Computed values

formula, space group, case, functional, remark, result
Ni1 Pt8, I4/mmm, -, rMS-RPBEl, -, calculated E_gap 0.00 eV
Ce2CuRuSi2, P-4m2, "+1.5% biaxial strain in the (001) plane, other dimensions held", GGA-PBEsol, -, calculated E_gap 0.00 eV
scheelite-type SrZnF4, -, (100) in-plane biaxial strain of +0.5%, r²SCAN, -, median energy of optical excitations 14.29 eV; E_strain -0.015 meV per atom; average in-plane stress (tensile positive) 0.318 GPa
Bi2 F2 O1 Sr2 Ti2, I4/mmm, -, r²SCAN, -, heat of formation -2.35 eV/atom
Ti9Cd3CN2, P-3m1, -, GGA-PBEsol, -, D(E) averaged from about 0.4 eV below to about 0.4 eV above E_F 0.738 states/eV per atom
C4 Ta1 Ti2 V3, P-3m1, -, MACE-MPA-0 (machine-learned potential), doubtful: the cell is unstable against strain in DFT, elastic stiffness constant C11 355.1 GPa; elastic stiffness constant C12 96.38 GPa; elastic stiffness constant C13 83.10 GPa; elastic stiffness constant C33 382.6 GPa; elastic stiffness constant C44 -248.4 GPa
Mn8 Nb1 Ni3, P3m1, -, PBEsol+DMFT, -, max. long-lived d moment (PM state) 0.684 μB; instantaneous d-shell moment (maximum over sites) 2.122 μB; quasiparticle mass enhancement 1.698
MoPt3Se5Te3, P3m1, -, rev-vdW-DF2, -, calculated E_gap 0.00 eV
Gd1 H6 Na1 Ru1, F-43m, -, GGA-PBEsol, -, mass per unit volume 5.600 g/cm^3; average nearest-neighbour interatomic distance 1.873 angstrom; cell parameter a 6.985 angstrom; average of the 12 shortest interatomic distances from the Gd site 2.470 angstrom
ilmenite-type zinc metagermanate, -, (11-20) in-plane biaxial strain of -0.75%, DFT-LDA, -, calculated E_gap 2.48 eV
Ba2Mo2NO5, P4/mmm, -, GGA-PBEsol, -, bulk modulus B_0 198 GPa
Ga1 Mn2 Ru1, P4/mmm, -, GGA-PBEsol, not the ground state, mass per unit volume 9.284 g/cm^3; average nearest-neighbour interatomic distance 2.561 angstrom; cell parameter a 3.622 angstrom; unit cell dimension c 3.826 angstrom; average of the 12 shortest interatomic distances from the Ru site 2.610 angstrom